Calculations on LaSn2 (space group Fd-3m, no. 227) with optB88-vdW yield an electronic density of states near the Fermi level (within about 0.2 eV) of 0.875 states/eV per atom.
Calculations on RhPd2Sn (space group P4/mmm, no. 123) with HSE06 hybrid DFT yield an electronic density of states near the Fermi level (within about 0.2 eV) of 0.648 states/eV per atom, a mean Fermi speed of 3.928 10⁵ m/s, a shear modulus (VRH average) of 55.47 GPa, a modulus of elasticity (Hill average) of 151.3 GPa, an elastic stiffness constant C11 of 237.3 GPa and an elastic stiffness constant C12 of 178.1 GPa.
Calculations on TiRhAu (space group C2/c) (on the lattice of TiRhCu) with HSE06 hybrid DFT yield an electronic density of states near the Fermi level (within about 0.2 eV) of 0.232 states/eV per atom.
Calculations on Ni2MgSb (space group Fm-3m) with DFT (PBEsol) yield an electronic density of states near the Fermi level (within about 0.2 eV) of 0.419 states/eV per atom, a mean Fermi speed of 6.289 10⁵ m/s, a ħω_p (directional average) of 5.631 eV and an orientation-averaged ρλ product of 10.05 10⁻¹⁶ Ω m².
Calculations on Ti2AlN MAX phase (+1% strain applied along the [1-100] axis) with HLE17 yield an electronic density of states near the Fermi level (within about 0.2 eV) of 0.525 states/eV per atom.
Calculations on SrCaIr2Fe2Si4 (space group C222, no. 21) (in the SrCaIr2Fe2Ge4 lattice) with HSE06 hybrid DFT yield an electronic density of states near the Fermi level (within about 0.2 eV) of 0.297 states/eV per atom.
Calculations on W2GaC (space group R3m, no. 160) with rSCAN yield an electronic density of states near the Fermi level (within about 0.2 eV) of 0.589 states/eV per atom and a mean Fermi speed of 4.538 10⁵ m/s.
Calculations on TiNiSi4 (space group R-3m, no. 166) (+1.5% strain applied along the [11-20] axis) with DFT (PBEsol) yield an electronic density of states near the Fermi level (within about 0.2 eV) of 0.355 states/eV per atom, an energy relative to the unstrained structure of 1.600 meV atom⁻¹ and an applied uniaxial stress (σ > 0 for tension) of 2.313 GPa.
With DFT-LDA, we obtain for Ta2Ir (space group I4/mmm, no. 139) (in the Zr2Ir lattice) an electronic density of states near the Fermi level (within about 0.2 eV) of 1.145 states/eV per atom and a mean Fermi speed of 3.756 10⁵ m/s.
Calculations on InGa2 (space group R-3m, no. 166) with LDA+SOC yield an electronic density of states near the Fermi level (within about 0.2 eV) of 0.375 states/eV per atom and a mean Fermi speed of 10.75 10⁵ m/s.
With DFT-LDA, we obtain for CuIn2 (space group P4/nmm, no. 129) (in the AuIn2 lattice) an electronic density of states near the Fermi level (within about 0.2 eV) of 0.432 states/eV per atom.
Calculations on TiNbGe (space group I4/mmm, no. 139) with HSE06 hybrid DFT yield an electronic density of states near the Fermi level (within about 0.2 eV) of 0.455 states/eV per atom.
With MN15-L, we obtain for W2Ru (space group P4/mmm, no. 123) (in the Ta2Ru lattice) an electronic density of states near the Fermi level (within about 0.2 eV) of 1.355 states/eV per atom.
With DFT (PBEsol), we obtain for TiNbMoAl (space group P4mm, no. 99) an electronic density of states near the Fermi level (within about 0.2 eV) of 0.486 states/eV per atom, a mean Fermi speed of 2.936 10⁵ m/s, a shear modulus (VRH average) of 75.50 GPa, a modulus of elasticity (Hill average) of 196.3 GPa, an elastic stiffness constant C11 of 275.8 GPa and an elastic stiffness constant C12 of 115.0 GPa.
Calculations on MnCoNiTl (space group F-43m, no. 216) with SCAN yield an electronic density of states near the Fermi level (within about 0.2 eV) of 0.383 states/eV per atom, a mean Fermi speed of 6.408 10⁵ m/s, a spin polarization ratio near the Fermi energy of 2.37 % and a largest local magnetic moment (spin contribution) of 3.810 μB.
With TPSS, we obtain for ZrIr2As2 (space group I4/mmm, no. 139) an electronic density of states near the Fermi level (within about 0.2 eV) of 0.429 states/eV per atom.